{"compound": "monoclinic zirconium(IV) oxide", "space_group": "P21/c, #14", "system": "vanadium dopant on a Zr site, spin state with total moment 1 μB for defect charge 0 and 2 μB for defect charge -1", "method": "HSE06", "remark": "the carrier changes its orbital on the way; such barriers missed their lab check, and real ones can be far lower", "Marcus-theory energy barrier to electron capture, initial charge 0 [eV]": 0.44}
{"compound": "gaseous NbCl4(OiPr)⁻", "system": "doublet, anion of: tetrachloro(isopropoxo)niobium", "method": "ωB97X-D3(BJ)", "largest chlorine–niobium–oxygen bond angle [deg]": 120}